Q: What does PBEsol on r2SCAN+rVV10 geometries give for Zn-substituted BaZrO₃ perovskite (1 Zn replacing Zr, 1 O vacancy, 8-f.u. cell) (lowest-energy configuration found, zero stress, space group Cm, pseudocubic axes with a ≤ b ≤ c) (remark: not checked against measurements; its symmetry isn't settled)?
A: The mean Born effective charge Z*aa of Zn is 2.91 e, the mean Born effective charge Z*bb of Zn is 2.91 e, the average Born effective charge of Zn along the c axis is 1.56 e, the mean Born effective charge Z*aa of O is -2.85 e, the mean Born effective charge Z*bb of O is -2.85 e and the average Born effective charge of O along the c axis is -2.77 e.